{"formula": "MgV2B6", "sg": "R-3m", "case": "spin-orbit: if heavy", "xc": "r²SCAN", "r2SCAN electron-phonon resistivity at 300 K in the lowest-resistivity direction, including any SOC correction [μΩ-cm]": 13.82, "maximum-to-minimum directional resistivity ratio from r2SCAN with any spin-orbit coupling correction": 1.09, "ρph(77 K) from Ziman's resistivity formula [μΩ-cm]": 0.52, "phonon-limited TCR at 300 K (r2SCAN, including any SOC correction) [% per K]": 0.518, "Drude momentum relaxation time of electrons at 300 K in r2SCAN, with any spin-orbit coupling correction included [fs]": 46.0, "plasma frequency ωp (r²SCAN, with any spin-orbit correction) [eV]": 2.70}
{"formula": "In4Rh3Ru", "sg": "#229", "case": "spin-orbit: if heavy", "xc": "r²SCAN", "r2SCAN electron-phonon resistivity at 300 K in the lowest-resistivity direction, including any SOC correction [μΩ-cm]": 3.81, "maximum-to-minimum directional resistivity ratio from r2SCAN with any spin-orbit coupling correction": 1.00, "ρph(77 K) from Ziman's formula (r2SCAN, with any SOC correction) [μΩ-cm]": 0.62, "phonon-limited TCR at 300 K (r2SCAN, including any SOC correction) [% per K]": 0.357, "Drude relaxation time at 300 K [fs]": 70.8, "Drude plasma frequency calculated with r2SCAN [eV]": 4.26}
{"formula": "CoNi5S4", "sg": "#5", "case": "spin-orbit: if heavy", "xc": "r²SCAN", "r2SCAN electron-phonon resistivity at 300 K in the lowest-resistivity direction, including any SOC correction [μΩ-cm]": 24.74, "maximum-to-minimum directional resistivity ratio from r2SCAN with any spin-orbit coupling correction": 1.32, "ρph(77 K) from Ziman's formula (r2SCAN, with any SOC correction) [μΩ-cm]": 2.62, "phonon-limited TCR at 300 K (r2SCAN, including any SOC correction) [% per K]": 0.405, "Drude momentum relaxation time of electrons at 300 K in r2SCAN, with any spin-orbit coupling correction included [fs]": 21.9, "plasma frequency ωp (r²SCAN, with any spin-orbit correction) [eV]": 2.84}
{"formula": "V2Sc3YB12", "sg": "#191", "case": "spin-orbit: if heavy", "xc": "r²SCAN", "r2SCAN electron-phonon resistivity at 300 K in the lowest-resistivity direction, including any SOC correction [μΩ-cm]": 17.60, "maximum-to-minimum directional resistivity ratio from r2SCAN with any spin-orbit coupling correction": 2.52, "ρph(77 K) from Ziman's resistivity formula [μΩ-cm]": 1.09, "phonon-limited TCR at 300 K (r2SCAN, including any SOC correction) [% per K]": 0.511, "Drude momentum relaxation time of electrons at 300 K in r2SCAN, with any spin-orbit coupling correction included [fs]": 20.2, "plasma frequency ωp (r²SCAN, with any spin-orbit correction) [eV]": 3.32}
{"formula": "V4C3", "sg": "#65", "xc": "r²SCAN", "r2SCAN electron-phonon resistivity at 300 K in the lowest-resistivity direction, including any SOC correction [μΩ-cm]": 20.30}
{"formula": "Be15Pd2Li", "sg": "#187", "case": "spin-orbit: if heavy", "xc": "r²SCAN", "r2SCAN electron-phonon resistivity at 300 K in the lowest-resistivity direction, including any SOC correction [μΩ-cm]": 16.43, "maximum-to-minimum directional resistivity ratio from r2SCAN with any spin-orbit coupling correction": 2.03, "ρph(77 K) from Ziman's formula (r2SCAN, with any SOC correction) [μΩ-cm]": 0.82, "temperature coefficient of the phonon-limited resistivity at 300 K [% per K]": 0.518, "Drude momentum relaxation time of electrons at 300 K in r2SCAN, with any spin-orbit coupling correction included [fs]": 19.2, "plasma frequency ωp (r²SCAN, with any spin-orbit correction) [eV]": 3.59}
{"formula": "ZrNbB2S", "sg": "P3m1", "case": "spin-orbit: if heavy", "xc": "r²SCAN", "r2SCAN electron-phonon resistivity at 300 K in the lowest-resistivity direction, including any SOC correction [μΩ-cm]": 17.69, "maximum-to-minimum directional resistivity ratio from r2SCAN with any spin-orbit coupling correction": 1.33, "ρph(77 K) from Ziman's resistivity formula [μΩ-cm]": 1.72, "phonon-limited TCR at 300 K (r2SCAN, including any SOC correction) [% per K]": 0.429, "Drude momentum relaxation time of electrons at 300 K in r2SCAN, with any spin-orbit coupling correction included [fs]": 8.8, "plasma frequency ωp (r²SCAN, with any spin-orbit correction) [eV]": 5.37}
{"formula": "AlZr5Si2N", "sg": "#15", "case": "spin-orbit: if heavy", "xc": "r²SCAN", "r2SCAN electron-phonon resistivity at 300 K in the lowest-resistivity direction, including any SOC correction [μΩ-cm]": 92.08, "maximum-to-minimum directional resistivity ratio from r2SCAN with any spin-orbit coupling correction": 1.77, "ρph(77 K) from Ziman's formula (r2SCAN, with any SOC correction) [μΩ-cm]": 17.95, "phonon-limited TCR at 300 K (r2SCAN, including any SOC correction) [% per K]": 0.369, "Drude momentum relaxation time of electrons at 300 K in r2SCAN, with any spin-orbit coupling correction included [fs]": 8.9, "plasma frequency ωp (r²SCAN, with any spin-orbit correction) [eV]": 2.18}
{"formula": "GaNbSi", "sg": "#141", "case": "spin-orbit: if heavy", "xc": "r²SCAN", "r2SCAN electron-phonon resistivity at 300 K in the lowest-resistivity direction, including any SOC correction [μΩ-cm]": 18.19, "maximum-to-minimum directional resistivity ratio from r2SCAN with any spin-orbit coupling correction": 3.43, "ρph(77 K) from Ziman's formula (r2SCAN, with any SOC correction) [μΩ-cm]": 2.30, "phonon-limited TCR at 300 K (r2SCAN, including any SOC correction) [% per K]": 0.402, "Drude momentum relaxation time of electrons at 300 K in r2SCAN, with any spin-orbit coupling correction included [fs]": 31.1, "plasma frequency ωp (r²SCAN, with any spin-orbit correction) [eV]": 2.57}
{"formula": "Al5BePdRh", "sg": "#187", "case": "spin-orbit: if heavy", "xc": "r²SCAN", "r2SCAN electron-phonon resistivity at 300 K in the lowest-resistivity direction, including any SOC correction [μΩ-cm]": 11.05, "maximum-to-minimum directional resistivity ratio from r2SCAN with any spin-orbit coupling correction": 1.53, "ρph(77 K) from Ziman's formula (r2SCAN, with any SOC correction) [μΩ-cm]": 1.71, "phonon-limited TCR at 300 K (r2SCAN, including any SOC correction) [% per K]": 0.384, "Drude momentum relaxation time of electrons at 300 K in r2SCAN, with any spin-orbit coupling correction included [fs]": 19.2, "Drude plasma frequency calculated with r2SCAN [eV]": 4.51}
{"formula": "Cu2Li5Si2", "sg": "#164", "case": "spin-orbit: if heavy", "xc": "r²SCAN", "r2SCAN electron-phonon resistivity at 300 K in the lowest-resistivity direction, including any SOC correction [μΩ-cm]": 6.23, "maximum-to-minimum directional resistivity ratio from r2SCAN with any spin-orbit coupling correction": 19.32, "ρph(77 K) from Ziman's resistivity formula [μΩ-cm]": 0.90, "phonon-limited TCR at 300 K (r2SCAN, including any SOC correction) [% per K]": 0.410, "Drude momentum relaxation time of electrons at 300 K in r2SCAN, with any spin-orbit coupling correction included [fs]": 25.1, "plasma frequency ωp (r²SCAN, with any spin-orbit correction) [eV]": 4.63}
{"formula": "La2Zn3Al5", "sg": "P4mm", "case": "spin-orbit: if heavy", "xc": "r²SCAN", "r2SCAN electron-phonon resistivity at 300 K in the lowest-resistivity direction, including any SOC correction [μΩ-cm]": 17.96, "maximum-to-minimum directional resistivity ratio from r2SCAN with any spin-orbit coupling correction": 2.87, "ρph(77 K) from Ziman's formula (r2SCAN, with any SOC correction) [μΩ-cm]": 3.34, "phonon-limited TCR at 300 K (r2SCAN, including any SOC correction) [% per K]": 0.371, "Drude momentum relaxation time of electrons at 300 K in r2SCAN, with any spin-orbit coupling correction included [fs]": 16.8, "plasma frequency ωp (r²SCAN, with any spin-orbit correction) [eV]": 3.56}